RPBE gives a single Co adatom on two layers of pseudomorphic Co on Cu(100) (remark: not checked against measurements; the added element's arrangement is assumed) a lowest-barrier direction's hop activation energy of 0.714 eV and an activation barrier for atomic exchange between the adatom and the surface layer of 0.795 eV. RPBE predicts that an isolated Co adatom on Mo(110) with 25% Si in the top layer (remark: not checked against measurements; functionals disagree on its spin; the added element's arrangement is assumed) has a lowest-barrier direction's hop activation energy of 0.669 eV and an activation barrier for atomic exchange between the adatom and the surface layer of 0.642 eV.